First-principles data

compound & system & functional & remark & shortest bond length C-C [Å] & longest bond length C-C [Å] & bond length C-N (to the surface) [Å] & height above the adsorbate-free surface's top heavy atom [Å] \\
\hline
pristine GaN (10-10) facet & C atom (in C8H13Pt; bonded to 3 C, and to N of the surface) of reacted Pt(MeCp)Me3 (split into C8H13Pt (on Ga and N) and CH3 (on Ga)), surface concentration Γ = 1.01 nm⁻² & r2SCAN+rVV10 & other products may be lower & 1.52 & 1.55 & 1.49 & 1.5 \\